Calculated properties

GGA-PBE predicts that cubic Co21Fe2B6 (Fm-3m) has an atomic volume of 9.7 A^3/atom. rVV10 gives orthorhombic MoWS6 (Amm2) a density of 4.272 g/cm3, a mean distance to the closest neighbouring atom of 2.252 Å, a cell parameter a of 4.651 Å, a b lattice parameter of 4.376 Å, a cell length c of 18.03 Å and a S-site bond distance averaged over the first neighbor shell of 2.326 Å. PW91 gives monoclinic Al6Cu4CoRu (P2/m) (at 4.5 GPa) a DOS within ~0.4 eV of EF of 0.434 states/eV per atom. LDA predicts that tetragonal InBiO2S (I4mm) has an atomic volume of 16.0 A^3/atom.